First-principles data

| Formula | Symmetry | Method | Remark | Result |
|---|---|---|---|---|
| intermetallic Ca2Au3Bi | P6/mmm | hybrid DFT (HSE06) | doubtful | near-Fermi-level density of states (DOS, window half-width ≈ 0.4 eV) 0.290 states/eV per atom |
| intermetallic Rh7Ni | Immm | DFT-PBEsol | - | near-Fermi-level density of states (DOS, window half-width ≈ 0.4 eV) 1.449 states/eV per atom; spin polarisation of the electronic states near the Fermi level -1.09 %; highest spin moment of any atom 0.794 Bohr magnetons |